Computed values

At the transition-state theory on rev-vdW-DF2//r2SCAN+rVV10 level, the reaction O-[C4H12NSi]* + HfCp(OMe)3 → O-Hf(C5H5)(OMe)2* + [C4H12NSi]OMe (HfCp(OMe)3 = (cyclopentadienyl)trimethoxohafnium) at a full inhibitor layer of bis(dimethylamino)dimethylsilane (bound by SiMe2(NMe2)2 + H* → SiC4H12N* + C2H7N; 2.1 per nm²) on amorphous SiO$_2$ with 4.1×10¹⁴ OH/cm² (cell footprint 1.45 nm², gas pressure set to 10 Pa) (remark: not checked against measurements; an unconfirmed saddle; one patch of a glass that a learned potential made; the separated products may be too high; the slab has a lower form; with estimated vibrations) shows a log10 of the net rate per site in s⁻¹ at 150 °C, for this reaction in the absence of competing ones of -20.0, a log10 of the net rate per site in s⁻¹ at 250 °C, for this reaction in the absence of competing ones of -17.3 and a log10 of the net rate per site in s⁻¹ at 350 °C, for this reaction in the absence of competing ones of -15.5.
At the transition-state theory on ωB97M-V//r2SCAN+rVV10 level, the reaction Mo(CO)6 → MoC6O6(NH2)* (in which the surface's Si-N bond parts, with what it took from the surface in brackets) at a full inhibitor layer of hexafluoroacetylacetone (enol) (bound by Hhfac + NH2* → C5HO2F6* + NH3; 1.7 per nm²) on amorphous Si3N4 with 4.3 NH2 and 4.3 NH per nm² (1.16 nm² cell, gas at 10 Pa) (remark: not checked against measurements; its edge-sharing tetrahedra may be unusually reactive; one patch of a glass that a learned potential made; the product can fall back, so it assumes a further step that takes 1 s; the slab has a lower form; with estimated vibrations) shows a log10 of the net rate per site in s⁻¹ at 150 °C, for this reaction in the absence of competing ones of -18.2, a log10 of the net rate per site in s⁻¹ at 250 °C, for this reaction in the absence of competing ones of -14.9 and a log10 of the net rate per site in s⁻¹ at 350 °C, for this reaction in the absence of competing ones of -14.1.